Simulation summary

ZnCdCaTe$_2$Se (C2, #5)
functional: AK13
mean electron effective mass: 0.33 m_e

Cs2SrCdCl6 (Fm-3m)
functional: r2SCAN+D4
mean electron effective mass: 0.43 m_e

LiCs$_4$I$_5$ (R-3m, #166)
functional: DFT (PBEsol)
mean electron effective mass: 0.33 m_e

Mg2Si2GeO8 (C2)
functional: DFT (PBEsol)
mean electron effective mass: 0.42 m_e

NaClF$_6$ (R-3, #148)
functional: PBEsol+D3(BJ)
remark: doubtful
mean electron effective mass: 1.98 m_e

FrTl2NbS4 (I-42m)
functional: r2SCAN meta-GGA
remark: doubtful
mean electron effective mass: 1.29 m_e

rubidium hexafluorotantalate (Fm-3m, #225)
functional: DFT-LDA
remark: doubtful
mean electron effective mass: 7.09 m_e

Fr2Na3Cl5 (C2/m)
functional: HSE06 hybrid DFT
mean electron effective mass: 0.38 m_e